Task: estimate the PBEsol result for La2C2N4ClF [Pm] (remark: doubtful: the cell and its end members may not have kept one structure).
Answer: energy of mixing from LaCN2F and LaCN2Cl in the P21/m structure 38.42 meV/atom